DFT results

Q: What does ωB97M-V//ωB97X-D3(BJ) give for the gas-phase dissociation NbOCl2 → NbCl2 + O (remark: not checked against measurements)?
A: The bond dissociation energy at 0 K is 7.22 eV.

Q: What does r2SCAN-D4//ωB97X-D3(BJ) give for the removal of one chlorine atom from an isolated PH2Cl molecule to leave PH2 (remark: not checked against measurements)?
A: The bond dissociation energy at 0 K is 3.25 eV.

Task: estimate the ωB97M-V//ωB97X-D3(BJ) result for the gas-phase dissociation MoCpH → MoCp + H (remark: not checked against measurements; a ground state's spin is unsure).
Answer: bond dissociation energy at 0 K 3.12 eV

Task: estimate the r2SCAN-D4//ωB97X-D3(BJ) result for the gas-phase dissociation IrBr(CO)2 → IrBr(CO) + CO (remark: not checked against measurements; includes a large, rough spin-orbit shift).
Answer: bond dissociation energy at 0 K 2.93 eV